When the reaction Si3H8(g) + H* → Si2H5* + SiH4(g) (exchange with a surface group; the molecule's Si atom gives one of its own H atoms to the leaving group, and takes the surface's) at a surface Si atom at a step's edge on hydrogen-covered silicon (001)-2×1 surface containing nonrebonded SB steps (in-plane supercell area 4.73 nm²) is calculated with transition-state theory on HSE06-D3(BJ)//r2SCAN+rVV10 (remark: not checked against measurements), the common logarithm of the rate constant in s⁻¹ for the adsorbed reactant to cross the barrier at 800 °C is 4.9 and the common logarithm of the rate constant in s⁻¹ for the adsorbed reactant to cross the barrier at 1000 °C is 6.0.